DFT (r2SCAN) predicts that substitutional Cu at the Al site of the Σ5 (310)[001] symmetric tilt grain boundary in CsCl-type IrAl (solute on the Al site 1.3 Å away from the interface plane, boundary area of 0.85 nm² per solute atom) (remark: not checked against measurements) has a segregation energy relative to a substitutional site in bulk IrAl (negative = favorable segregation) of -0.06 eV.